DFT results

We ran r2SCAN+rVV10 on the (001) surface of Cs2P3 (space group Fmmm) (ending in half a plane of Cs over P) (remark: The ionisation energy lies outside the usual range, so it may be wrong) and found that its isotropic part of the surface stress tensor (positive for tension) is 0.0 N/m.
When a (20-1)-oriented surface of monoclinic Sc2Y (space group C2/m, monoclinic) (terminated by Y over 2 Sc) is calculated with r2SCAN meta-GGA, the isotropic part of the surface stress tensor (positive for tension) is 0.5 N/m.
We ran r2SCAN meta-GGA on the (010) surface of Ag2Mo2O7 (space group P-1) (ending in O over O and Ag) and found that its isotropic part of the surface stress tensor (positive for tension) is 1.0 N/m.
When the (31-2) surface of Sc2Zr3C4 (space group C2/m) (ending in Sc over Zr3C4) is calculated with r2SCAN meta-GGA, the isotropic part of the surface stress tensor (positive for tension) is 1.9 N/m.